Simulation summary

With r²SCAN+rVV10, we obtain for CoMnS₂ (R3m) a formation energy per atom of -0.7 eV atom⁻¹.

With DFT-PBE, we obtain for LiSb (P2₁/c) a formation energy per atom of -0.4 eV atom⁻¹.

With r²SCAN+U, we obtain for vanadium(III) oxide bromide (VOBr) (R3̄m) a formation energy per atom of -1.8 eV atom⁻¹.

With r²SCANh, we obtain for Li2MgS2 (P-3m1) a formation energy per atom of -1.6 eV atom⁻¹.

With DFT (r2SCAN), we obtain for MnInAlS4 (I-4) a formation energy per atom of -1.0 eV atom⁻¹.

Calculations on Eu₂MgWO₆ (P2₁/c) with DFT-PBE yield a formation energy per atom of -2.7 eV atom⁻¹.

With DFT (r2SCAN), we obtain for LiAgI₂ (P4/mmm) a formation energy per atom of -0.8 eV atom⁻¹.

Calculations on WMoTe4 (P-6m2) with DFT (r2SCAN) yield a formation energy per atom of -0.2 eV atom⁻¹.

With DFT (r2SCAN), we obtain for cubic zinc dioxide a formation energy per atom of -0.9 eV atom⁻¹. As measured, it has a formation enthalpy of -300 kJ/mol.

Calculations on MgMn₃As₂ (P4/nmm) with DFT (r2SCAN) yield a formation energy per atom of -0.4 eV atom⁻¹.

With DFT-PBE, we obtain for Lu₂NiIr₃ (R3̄m) a formation energy per atom of -0.7 eV atom⁻¹.

Calculations on PbMn₁₉O₂₀ (I4/m) with r²SCAN+U yield a formation energy per atom of -1.9 eV atom⁻¹.

With DFT (r2SCAN), we obtain for Hf₄Re₃Be₅ (P6₃/mmc) a formation energy per atom of -0.2 eV atom⁻¹.

With DFT (r2SCAN), we obtain for Mg₂ZrC₂ (P3̄m1) a formation energy per atom of -0.1 eV atom⁻¹.

With r²SCAN+rVV10, we obtain for RbSbSe₂ (C2/c) a formation energy per atom of -0.8 eV atom⁻¹.

With r²SCAN+D4, we obtain for CH₁₀O₄N₂S₂ (P1) (no spin) a formation energy per atom of -0.6 eV atom⁻¹.

With DFT-PBE, we obtain for tetragonal TaRu a formation energy per atom of -0.3 eV atom⁻¹.

With DFT (r2SCAN), we obtain for ZrPd₄Cd₃ (Im3̄m) a formation energy per atom of -0.5 eV atom⁻¹.

With DFT (r2SCAN), we obtain for WMo(PO₄)₂ (Cm) a formation energy per atom of -2.0 eV atom⁻¹.

With r²SCAN+U, we obtain for AgVF₇ (C2) a formation energy per atom of -2.3 eV atom⁻¹.

With r²SCAN+U, we obtain for Sr2FeSiO6 (Fm-3m) a formation energy per atom of -2.7 eV atom⁻¹.

With r²SCAN+rVV10, we obtain for Hg3S2 (C2/m) a formation energy per atom of -0.1 eV atom⁻¹.

Calculations on CuBeP (F4̄3m) with DFT (r2SCAN) yield a formation energy per atom of -0.2 eV atom⁻¹.

With DFT (r2SCAN), we obtain for MnInCrS₄ (Imma) a formation energy per atom of -1.0 eV atom⁻¹.

With DFT-PBE, we obtain for ZrNi₂ZnSb₂ (P4̄m2) a formation energy per atom of -0.5 eV atom⁻¹.

With r²SCAN+rVV10, we obtain for Y₄P₃ (I4/mmm) a formation energy per atom of -1.6 eV atom⁻¹.

With DFT (r2SCAN), we obtain for YOsAl (Pnma) (no spin) a formation energy per atom of -0.5 eV atom⁻¹.

With HSEsol, we obtain for rock-salt strontium polonide a formation energy per atom of -1.7 eV atom⁻¹.

Calculations on LaYCo₄ (R3m) with DFT (r2SCAN) yield a formation energy per atom of 0.0 eV atom⁻¹.

With DFT (r2SCAN), we obtain for BaHgPb (P6₃mc) a formation energy per atom of -0.6 eV atom⁻¹.

Calculations on YCuGe (P6₃/mmc) with DFT (r2SCAN) yield a formation energy per atom of -0.7 eV atom⁻¹.

With r²SCAN+rVV10, we obtain for K2CaSe2 (P-3m1) a formation energy per atom of -1.6 eV atom⁻¹.